Simulation summary

## In₂Ga₂SeTe₃ (P3m1), Cd atom occupying an In lattice site (site 1 of 2), 1-in-8 replacement
HSE06+D3(BJ) results
remark: doubtful: it includes the strain energy of another functional's geometry
substitution energy: 0.8 eV

## TiCo2Al3 (P4/mmm), (110) surface, 6.0 Å film
DFT-r2SCAN results
density of states within about 0.2 eV of the Fermi level: 0.880 states/eV per atom

## ZnTe (F-43m), Ca substituting for Zn, 1 in 16
DFT-r2SCAN results
lattice constant a: 6.174 Å
mean distance from the doped site to its 4 nearest neighbours: 2.977 Å
change in volume per atom: 2.961 %

## double perovskite La₂CoPtO₆, neutral O-site vacancy (site 2 of 3), 40-atom supercell
DFT-PBEsol results
net spin moment of the cell: 12 μB
largest spin moment on one atom: 2.357 μB

## Sr₂LaF₈(001) slab (Immm), film thickness 18.2 Å
r2SCAN+SOC results
remark: doubtful: it includes the strain energy of another functional's geometry
surface energy: 0.7 J/m2

## Zr₅Ge₃N (P6₃/mcm)
DFT-r2SCAN results
lattice constant a: 7.996 Å
lattice constant c: 5.660 Å

## Li₃AcBi₂(11-20) slab (P-3m1), film thickness 7.1 Å
DFT-r2SCAN results
ionization energy: 4.0 eV

## TaRu2In (P4/mmm), Zn substituting for In, 1 in 8
DFT-r2SCAN results
substitution energy: -0.3 eV